Calculated properties

tetragonal Pd2LaGe2 [I4/mmm, No. 139], r2SCAN structure | hybrid DFT (HSE06) | v_F (Fermi-surface average) 8.35 ×10⁵ m/s
gamma-titanium monoaluminide, r2SCAN structure | DFT-PBEsol | v_F (Fermi-surface average) 4.24 ×10⁵ m/s
hexagonal SnIrLu [P-62m, No. 189], r2SCAN structure | hybrid DFT (HSE06) | v_F (Fermi-surface average) 6.02 ×10⁵ m/s
monoclinic Ni3Te2 [P21/m, No. 11], r2SCAN structure, axes b < a < c | DFT-PBEsol | v_F (Fermi-surface average) 3.04 ×10⁵ m/s
alpha-strontium disilicide, r2SCAN structure | DFT (r2SCAN) (remark: its Fermi surface is small, so slight doping could change this greatly; it has a gap, or nearly one, in some functional, so may be no metal) | v_F (Fermi-surface average) 2.74 ×10⁵ m/s
orthorhombic Ir2Lu3Ge3 [Cmcm, No. 63], r2SCAN structure, axes a < b < c | DFT (r2SCAN) | v_F (Fermi-surface average) 5.08 ×10⁵ m/s
tetragonal In2Zr [I41/amd, No. 141], r2SCAN structure | DFT-PBEsol | v_F (Fermi-surface average) 5.45 ×10⁵ m/s
hexagonal RuZrAs, r2SCAN structure | hybrid DFT (HSE06) | v_F (Fermi-surface average) 3.18 ×10⁵ m/s